Computed values

MACE-MPA-0 (machine-learned potential) predicts that thortveitite-type indium germanate (space group C2/m) (shear strain of +1.2% between the [100] and [010] directions) has a frequency of the lowest Γ-point optical mode (negative values denote imaginary frequencies) of -35.40 cm-1.
PET-MAD-S 1.6 (machine-learned potential) predicts that Ga2AlN3 (space group P3m1) (+3% [0001] uniaxial strain) has a cell volume per atom of 11 A^3/atom.
PET-MAD-S 1.6 (machine-learned potential) predicts that CsPbBiBr6 (space group P312) has a cell volume per atom of 45 A^3/atom.
DFT (PBEsol) gives VRuCo2 (space group P4/mmm) a DOS within ~0.2 eV of E_F of 0.978 states/eV per atom, an average electron speed at the Fermi level of 3.319 10⁵ m/s, a G_Hill of 154.1 GPa, an E_Hill of 392.0 GPa, an elastic stiffness constant C11 of 406.9 GPa and an elastic stiffness constant C12 of 244.8 GPa.
DFT (PBEsol) predicts that Y6Pd2LiZn3 (space group I4mm) (remark: without LO-TO splitting) has a maximum zone-center phonon frequency (no LO-TO splitting) of 338 cm-1.
SevenNet-0 (machine-learned potential) predicts that V3Mn6Al2Ga (space group Immm) has a ΔH_f of -0.3 eV per atom.
optB86b-vdW gives Ge5SSeTe3 (space group Cm) (+2% equibiaxial strain in (001)) a theoretical minimum direct band gap of 0.628 eV.
r2SCAN meta-GGA predicts that ZrNb2CN2 (space group I4mm) has a ρλ figure of merit for c-axis transport of 110.9 10⁻¹⁶ Ω m².
rVV10 gives Mo3S4SeTe (space group Cm) (external pressure of 4 GPa) (remark: without LO-TO splitting) a maximum zone-center phonon frequency (no LO-TO splitting) of 423 cm-1.
HSE06 hybrid DFT predicts that HfPtAg2 (space group I4/mmm) (remark: without LO-TO splitting) has a maximum zone-center phonon frequency (no LO-TO splitting) of 171 cm-1.
HSE06 hybrid DFT predicts that Sr2RuGa (space group R3m) (+1.5% biaxial strain parallel to (0001), zero out-of-plane strain) has a DOS within ~0.2 eV of E_F of 0.630 states/eV per atom, an average electron speed at the Fermi level of 4.921 10⁵ m/s, a strain energy of 5.548 meV/atom and a mean in-plane stress (negative in compression) of 1.648 GPa.
DFT (PBEsol) gives ZrTa2TiSi2 (space group Cm) a cell volume per atom of 16 A^3/atom.